DFT results

r2SCAN+U predicts that LiMnFeO₄(110) surface [Imma, orthorhombic] has a specific surface energy of 1.10 J/m².

r2SCAN+rVV10 gives Ge2TeS2 [Cc] a net spin moment of 0.00 μ_B/atom.

r2SCAN+rVV10 gives the (310) surface of Hg2CdTeS2 [Cmc21] (remark: perhaps lowered by a distortion) a specific surface energy of 0.34 J/m².

r2SCAN+rVV10 predicts that ordered Mg₀.₅Zn₀.₅Te [Pmn2₁, orthorhombic] has a net spin moment of 0.00 μ_B/atom.

DFT-r2SCAN gives sodium yttrium oxide (NaYO₂) [C2/c, monoclinic] a volumetric mass density of 4.40 g/cm^3, a decomposition energy (negative if stable) of -126 meV per atom and an E_coh of 5.77 eV per atom.

the RPA on formation and cohesion (on r2SCAN's orbitals) predicts that Co₃Zn₅ [Cmmm, orthorhombic] has a RPA cohesive energy of 2.16 eV per atom.

DFT-r2SCAN gives the (111) surface of PdGa2 [Fm-3m] a WF of 4.30 eV.

DFT-r2SCAN predicts that BaNi₂P₂ [I4/mmm, tetragonal] has a ΔEf of -0.89 eV per atom.